DFT results

Crystal  Symmetry  System  Theory  Remark  Result
Mg12B23C  C2  middle impurity pair  PBEsol  doubtful  interaction energy of the pair (negative for attraction) -0.001 eV
Al2GeO5  Cmcm  (001) surface, 4.7 Å film  r2SCAN  -  ionization energy 5.91 eV
Ag2CuSbSe4(100) surface  I-42m  film thickness 8.6 Å  BEEF-vdW  -  density of states within about 0.2 eV of the Fermi level 0.543 states/eV per atom
BaScAgSe3  P21/m  -  r2SCAN  -  hole mass (harmonic mean over directions) 0.526 m_e
MgPt12Ga3  P4/mmm  neutral Pt-on-Ga antisite (site 2 of 2), 32-atom cell, from the pure elements  PBEsol  -  formation energy 2.14 eV
RhSn4(110) surface  Ccce  film thickness 8.3 Å  r2SCAN  -  work function 4.36 eV
ordered La4Ge2.5Sn0.5  I-4  substitutional arsenic impurity at the germanium site (site 1 of 2), 1 of 10 replaced  SOGGA  -  density of states within about 0.4 eV of the Fermi level 0.656 states/eV per atom
CrAu2  I4/mmm  neutral vacant gold site, 24-atom simulation cell  r2SCAN  -  density of states within about 0.4 eV of the Fermi level 0.526 states/eV per atom; net spin moment of the cell 0.081 μB; largest spin moment on one atom 3.869 μB; spin polarisation near the Fermi level -0.23 %
Ca2Al2O5  Ima2  Nb substituting for Ca, 1 in 8  PET-OMat-S (machine-learned potential)  -  substitution energy 5.17 eV
SrMoF6  P312  neutral fluorine self-interstitial, supercell size: 24 atoms, reference: pure elements  HSE06  doubtful: it includes the strain energy of another functional's geometry  formation energy -1.99 eV
VTaC2  P3  substitutional molybdenum impurity at the tantalum site (site 3 of 3), 1 of 9 replaced  r2SCAN+SOC  -  density of states within about 0.4 eV of the Fermi level 0.455 states/eV per atom
Ba2CN2I2(010) surface  C2/m  film thickness 7.1 Å  r2SCAN+SOC  -  calculated smallest direct gap 3.621 eV
Cu2SiO3  Cmc21  substitutional gallium impurity at the silicon site, 1 of 6 replaced  LDA  doubtful  net spin moment of the cell 0.350 μB; largest spin moment on one atom 0.034 μB
Ge3Si2C  I-4m2  neutral vacant germanium site (next to 4 Si), supercell size: 54 atoms, reference: pure elements  HSE06  doubtful: it includes the strain energy of another functional's geometry  formation energy 2.05 eV
ordered Sr4As0.5P2.5  I-4  neutral vacant strontium site (site 2 of 2), supercell size: 28 atoms, reference: pure elements  HSE06  doubtful: it includes the strain energy of another functional's geometry  formation energy 4.40 eV
MgCd5S2Se4  R3  neutral vacant cadmium site (next to 4 Se), 24-atom simulation cell  PBEsol  doubtful: the moment doesn't fit the electron count, so bands are partly filled on this k-mesh  net spin moment of the cell 1.482 μB; largest spin moment on one atom 0.230 μB
HfAgCuIn  -  (110) surface slab, approximately 14 Å thick, with Li on the outermost Ag sites  r2SCAN  -  work function 3.83 eV
Ca4PdAu2Ag(11-20) surface  R-3m  film thickness 5.0 Å  HSE06  -  work function 2.54 eV
Ca2Rh4InSb3  P-4m2  -  r2SCAN  -  density of states within about 0.4 eV of the Fermi level 0.554 states/eV per atom
Pt4Pd3Al  I4/mmm  -  r2SCAN  -  density of states within about 0.4 eV of the Fermi level 0.914 states/eV per atom
Sn2Ge2STe3  Pm  -  HSE06  -  calculated widest gap near the Fermi level 0.845 eV; calculated gap between filled and empty levels 0.845 eV
La2RuPd(110) surface  Fm-3m  film thickness 5.0 Å  r2SCAN  -  mean distance to the nearest neighbour 2.598 Å; distance between the film's outermost nuclei 2.866 Å; shortest distance between two atoms 2.525 Å
B6C  R-3m  substitutional arsenic impurity at the carbon site, 1 of 8 replaced  r2SCAN+D3(BJ)-ATM  -  density of states within about 0.4 eV of the Fermi level 0.145 states/eV per atom
VNiGe  Pnma  (010) surface, 7.2 Å film  PBEsol  -  density of states within about 0.2 eV of the Fermi level 0.875 states/eV per atom; spin polarisation near the Fermi level 22.76 %; largest spin moment on one atom 1.552 μB